Calculated properties

[r2SCAN+rVV10 shifted to the HSE06 gap] SnHgCs2Cl6 (space group Fm-3m): refractive index at long wavelengths = 2.24, electronic permittivity = 5.03, refractive index at 589 nm = 5.17, onset of direct absorption at 1 per μm = 2.10 eV, calculated onset above band gap = 0.91 eV, onset of direct absorption at 10 per μm = 2.10 eV
[r2SCAN+U shifted to the HSE06 gap] UCaLiF8 (space group I-4): refractive index at long wavelengths = 1.56, electronic permittivity = 2.43, refractive index at 589 nm = 1.58, birefringence at long wavelengths = 0.044, birefringence at 589 nm = 0.048, Abbe number = 43